Computed values

disilicon dinitride oxide in Cmc21, sinoite structure, axes c < b < a, in tension along [100], other stresses relaxed
functional: DFT-r2SCAN
transverse strain perpendicular to the loading direction and to [010] at 1% tensile strain: -0.1 %
transverse strain perpendicular to the loading direction and to [010] at 2.5% tensile strain: -0.3 %
transverse strain perpendicular to the loading direction and to [010] at 5% tensile strain: -0.7 %
transverse strain perpendicular to the loading direction and to [010] at 7.5% tensile strain: -1.1 %
transverse strain perpendicular to the loading direction and to [010] at 10% tensile strain: -1.4 %
transverse strain perpendicular to the loading direction and to [010] at 12.5% tensile strain: -1.8 %

PtAl2 in Fm-3m, fluorite-type structure, under a constant hydrostatic pressure of 8 GPa, in tension along [111], other stresses relaxed, stress and strain counted from the hydrostatic state
functional: DFT-r2SCAN
remark: past the first instability in r2SCAN
lateral strain ε_lat parallel to [1-10] at 37.5% axial extension: -11.2 %

zirconium(III) nitride in Fm-3m, in tension along [111], other stresses relaxed
functional: DFT-r2SCAN
remark: past the first instability in r2SCAN
lateral strain ε_lat parallel to [1-10] at 35% axial extension: -4.2 %
lateral strain ε_lat parallel to [1-10] at 37.5% axial extension: -4.1 %
lateral strain ε_lat parallel to [1-10] at 40% axial extension: -4.1 %
lateral strain ε_lat parallel to [1-10] at 42.5% axial extension: -4.2 %
lateral strain ε_lat parallel to [1-10] at 45% axial extension: -4.2 %
lateral strain ε_lat parallel to [1-10] at 47.5% axial extension: -4.4 %

silicon(IV) oxide in P41212, α-cristobalite structure, in tension along [110], other stresses relaxed
functional: DFT-r2SCAN
remark: the structure may change to another form before the highest stress; past the first instability in r2SCAN
lateral strain ε_lat parallel to [001] at 37.5% axial extension: -3.5 %
lateral strain ε_lat parallel to [001] at 40% axial extension: -4.0 %
lateral strain ε_lat parallel to [001] at 42.5% axial extension: -4.5 %
lateral strain ε_lat parallel to [001] at 45% axial extension: -4.8 %
lateral strain ε_lat parallel to [001] at 47.5% axial extension: -5.1 %
lateral strain ε_lat parallel to [001] at 50% axial extension: -5.4 %

gallium(III) antimonide in F-43m, under a constant hydrostatic pressure of 8 GPa, in tension along [111], other stresses relaxed, stress and strain counted from the hydrostatic state
functional: DFT-r2SCAN
transverse strain perpendicular to the loading direction and to [1-10] at 1% tensile strain: -0.3 %
transverse strain perpendicular to the loading direction and to [1-10] at 2.5% tensile strain: -0.6 %
transverse strain perpendicular to the loading direction and to [1-10] at 5% tensile strain: -1.2 %
transverse strain perpendicular to the loading direction and to [1-10] at 7.5% tensile strain: -1.7 %
transverse strain perpendicular to the loading direction and to [1-10] at 10% tensile strain: -2.1 %
transverse strain perpendicular to the loading direction and to [1-10] at 12.5% tensile strain: -2.6 %

HfSi2 in Cmcm, C49 structure, axes c < a < b, in tension along [010], other stresses relaxed
functional: DFT-r2SCAN
transverse strain perpendicular to the loading direction and to [100] at 30% tensile strain: -5.3 %

molybdenum in Im-3m, ordered alloy formed by replacing 1 out of every 16 Mo atoms with Ir, neutral Mo15Ir cell of symmetry Pm-3m, in tension along [100], other stresses relaxed
functional: DFT-r2SCAN
transverse strain perpendicular to the loading direction and to [010] at 1% tensile strain: -0.3 %
transverse strain perpendicular to the loading direction and to [010] at 2.5% tensile strain: -0.7 %
transverse strain perpendicular to the loading direction and to [010] at 5% tensile strain: -1.3 %
transverse strain perpendicular to the loading direction and to [010] at 7.5% tensile strain: -2.0 %
transverse strain perpendicular to the loading direction and to [010] at 10% tensile strain: -2.8 %
transverse strain perpendicular to the loading direction and to [010] at 11.2% tensile strain: -3.2 %

cobalt metal in P63/mmc, in tension along [10-10], other stresses relaxed
functional: DFT-PBEsol
remark: past the first instability in PBEsol
transverse strain perpendicular to the loading direction and to [-12-10] at 27.5% tensile strain: -8.4 %
transverse strain perpendicular to the loading direction and to [-12-10] at 30% tensile strain: -9.6 %